Simulation summary

formula; space group; method; result
tetragonal V4SbSe8; I-4m2, tetragonal; r2SCAN; "mean atoms-in-molecules (AIM) charge on V 1.35 e; mean atoms-in-molecules (AIM) charge on Sb 0.96 e; mean atoms-in-molecules (AIM) charge on Se -0.80 e"
orthorhombic Rb2Pd(NO2)2Cl2; Cmce, orthorhombic; r2SCAN shifted to the HSE06 gap; "long-wavelength refractive index 1.83; optical dielectric constant 3.33; refractive index at a wavelength of 589 nm 1.92; birefringence Δn at long wavelengths 0.024; refractive-index anisotropy at 589 nm 0.054; Abbe number (ν_d) 9.5"
tetragonal Ca2MgF6; P42/mnm, tetragonal; r2SCAN shifted to the HSE06 gap; "long-wavelength refractive index 1.40; optical dielectric constant 1.97; refractive index at a wavelength of 589 nm 1.41; birefringence Δn at long wavelengths 0.021; refractive-index anisotropy at 589 nm 0.021; Abbe number (ν_d) 110"
monoclinic K2LaPuO4; P2/m, monoclinic; r2SCAN; energy separation to the next valence band of the same spin 0.00 eV
orthorhombic Ca3BiP; Pnma, orthorhombic; r2SCAN+rVV10; mean atomic volume 31.0 Å³ per atom
rhombohedral Fe4CoGa2; R-3m, rhombohedral; r2SCAN; "reflectance dip wavelength 400 nm; reflectivity at the dip wavelength 43 %"
Tl2AsF5; Cmcm; r2SCAN + SOC; "spin splitting ΔE_VB 0.00 meV; valence-band linear Rashba/Dresselhaus spin-splitting coefficient 0.00 eV Å; conduction band spin-splitting energy 0.00 meV; spin-splitting parameter α of the conduction band 0.00 eV Å"
tetragonal TaNbRuRh; I-4m2, tetragonal; r2SCAN; "lightness (L*) 81; redness (a*) -1; CIELAB b* -2; chroma (C*_ab) 3"
orthorhombic Ti5Si2Sb2; Cmce, orthorhombic; r2SCAN; mean atomic volume 17.5 Å³ per atom
rhombohedral Bi3InS6; R3m, rhombohedral; r2SCAN+rVV10; "B/G 2.18; longitudinal speed of sound 3.07 km s⁻¹; shear sound velocity 1.64 km s⁻¹; average sound velocity 1.83 km s⁻¹; Debye temperature 186 K; minimum lattice thermal conductivity 0.41 W m⁻¹ K⁻¹"
CeAg3Cl8; R-3m; r2SCAN+rVV10; μ_Ag 0.15 Bohr magnetons
tetragonal Hf4RhZn; P4/mmm, tetragonal; r2SCAN; "unscreened Drude plasma frequency ħω_p 4.01 eV; minimum Drude plasma frequency over polarization directions 2.92 eV; first (lowest) plasmon energy 13.64 eV; opaque-surface solar absorptance α_sol 44 %; visible transmittance T_vis at a film thickness of 10 nm 20 %; hyperbolic bandwidth 0.00 eV"
tetragonal La2Au4Zn3In; P-4m2, tetragonal; r2SCAN; "lightness (L*) 82; redness (a*) 4; CIELAB b* 8; chroma (C*_ab) 9"
Sc2As; Pnma; r2SCAN; "mean atoms-in-molecules (AIM) charge on Sc 1.13 e; mean atoms-in-molecules (AIM) charge on As -2.26 e"
hexagonal Pd6SnSb2; P-62m, hexagonal; r2SCAN; N(E_F) including spin-orbit coupling 0.31 per eV per atom
orthorhombic Cs2CaBr3Cl; Immm, orthorhombic; r2SCAN+rVV10; "nearest-neighbour Ca–Cl distance 2.67 Å; nearest-neighbour Ca–Br distance 2.80 Å; nearest-neighbour Cs–Br distance 3.56 Å"
Sr3Mg2In9; Immm; r2SCAN; "hyperbolic bandwidth 0.00 eV; mean interband ε″ (800–2500 nm) 33"
rhombohedral La2Rh3Ge; R-3m, rhombohedral; r2SCAN; "Ge 4s orbital occupancy per atom 1.3; DOS-weighted average of E − E_F over occupied Ge 4s states -9.48 eV; Ge 4p orbital occupancy per atom 2.8; DOS-weighted average of E − E_F over occupied Ge 4p states -3.49 eV"
VMnIrAl; F-43m; r2SCAN; density of states at the Fermi level 0.11 per eV per atom
Rh2Ir; P-3m1; r2SCAN; "unscreened Drude plasma frequency ħω_p 9.58 eV; minimum Drude plasma frequency over polarization directions 9.12 eV; localized surface plasmon resonance quality factor −ε_1/ε_2 at 633 nm 0.92; opaque-surface solar absorptance α_sol 17 %; visible transmittance T_vis at a film thickness of 10 nm 9 %; hyperbolic bandwidth 0.00 eV"
Ca7SiN6; Pbcn; r2SCAN; heat of formation -1.16 eV per atom
Rb2Cu2ZrSe4; C2/m; r2SCAN+rVV10; "plasma energy ħω_p 0.43 eV; Fermi-surface rms average of v_F 1.76 ×10⁵ m/s; product of resistivity and mean free path 514 ×10⁻¹⁶ Ω m²; lowest plasma frequency ω_p 0.25 eV; max. plasma freq. 0.64 eV; electrical resistivity times electron mean free path (ρ·λ) for transport along the best axis 257 ×10⁻¹⁶ Ω m²"
trigonal BaPaMoO6; P-31c, trigonal; HSE06; calculated minimum vertical gap between the valence and conduction bands 1.63 eV
orthorhombic AsClF2; Ama2, orthorhombic; r2SCAN+rVV10; "nearest-neighbour As–F distance 1.75 Å; nearest-neighbour As–Cl distance 2.18 Å"